DFT results

Task: estimate the SCAN result for SrAu3Ga2 in P6/mmm, #191.
Answer: electronic DOS in a window of about ±0.2 eV centered on the Fermi energy 0.385 states/eV per atom

Q: What does PET-MAD-S 1.6 (machine-learned potential) give for V4C3 in C2/m?
A: The bulk modulus B is 225 GPa.

Q: What does HSE06 give for CoNiP in P4/nmm, #129?
A: The lowest zone-center optical phonon frequency (negative if imaginary) is 89.96 cm^-1.

Q: What does HSE06 give for CdO (cadmium(II) oxide) in R3m, #160 (remark: doubtful: it includes the strain energy of another functional's geometry)?
A: The ΔE relative to the ZB phase is -9.56 meV/atom.

Task: estimate the M08-SO result for InAlS3 in R3m, #160 (under biaxial strain of +1.5% in the (0001) plane).
Answer: calculated direct gap Eg,dir 4.997 eV

Task: estimate the PET-MAD-S 1.6 (machine-learned potential) result for BaInO6I in P312.
Answer: bulk modulus B 85 GPa

Task: estimate the PBEsol result for Co7Al in Fm-3m, #225 (remark: without LO-TO splitting).
Answer: top zone-centre optical mode 387 cm^-1

Q: What does HSE06 give for Y2Ag3AuIn2 in P-4m2, #115?
A: The volume per atom is 21.2 Å³/atom.